harmonic transition-state theory on r²SCAN+rVV10//rev-vdW-DF2 run on CH₂CHCCH* → CH₂CHCC* + H* on Mo(110) (remark: the same calculation in rev-vdW-DF2 missed its lab check on barriers) finished: log10 of the forward rate constant in s⁻¹ at 200 °C = 2.4, log10 of the forward rate constant in s⁻¹ at 300 °C = 4.4, log10 of the forward rate constant in s⁻¹ at 400 °C = 5.7, common logarithm of the rate constant of the back reaction in s⁻¹ per site, at 300 °C and unit coverages = 2.9, log10 of the fraction of gas-phase collisions with the surface that lead to reaction at 300 °C = 0.0
harmonic transition-state theory on RPBE//rev-vdW-DF2 run on splitting of CCHCHCHC* into co-products CHCHC* and CHC* on the (0001) face of ruthenium finished: log10 of the forward rate constant in s⁻¹ at 200 °C = -5.2, log10 of the forward rate constant in s⁻¹ at 300 °C = -2.0, log10 of the forward rate constant in s⁻¹ at 400 °C = 0.3, common logarithm of the rate constant of the back reaction in s⁻¹ per site, at 300 °C and unit coverages = 2.5